Formula; Space group; Method; Result; observed
FeReO4; P-1; r2SCAN meta-GGA; average volume per atom 11 Å^3/atom; -
BaMg2(PO4)2; P321; r2SCAN meta-GGA; net magnetization 0.0 μ_B/atom; -
Rb3IO5; Cmcm; r2SCAN meta-GGA; average volume per atom 19 Å^3/atom; -
KAlH4; F-43m; HSE06 hybrid DFT; "calculated minimum vertical gap between the valence and conduction bands 5.93 eV; calculated density 1.09 g/cm3"; KAlH4 (phase not stated): density = 1.28 g/cm³ (experimental density, tetragonal)